Simulation summary

| Compound | Space group | System | Theory | Remark | Surface energy γ [J/m^2] |
|---|---|---|---|---|---|
| monoclinic Co5Pt2 | C2/m, monoclinic | (001) surface, 17.1 Å slab | N12 | doubtful: it includes the strain energy of another functional's geometry | 2.42 |